compound  case  functional  ⟨d⟩ of the stretching bonds [Å]
hydroxylated (101) face of α-cristobalite SiO<sub>2</sub> with 4.9 OH nm⁻² present as single silanols  band of the Si-O stretch of OH bonded to Hf and Si (mixed with the torsion of OH bonded to Si; 2 modes per cell) at the reacting site before the step Hf-O-H* + TiCl4 → Hf-O-TiCl3* + HCl (earlier: HfCl4 binds at O-H and loses Cl as HCl, then H2O replaces the grafted group's Cl with OH, releasing HCl (three times)), in-plane cell area of 1.6 nm²  rev-vdW-DF2  1.682